Computed values

Within r2SCAN+rVV10, Y4PdTe2Se in P2/m, No. 10 (remark: metallic, and in good metals electrons carry most of the heat) is found to have a bulk modulus divided by modulus of rigidity of 1.97, a compressional wave velocity of 4.26 km/s, a transverse wave speed cT of 2.34 km/s, an average sound velocity of 2.61 km/s, a Debye temperature (ΘD) of 260 K and an amorphous limit of the lattice thermal conductivity of 0.56 W/(m K).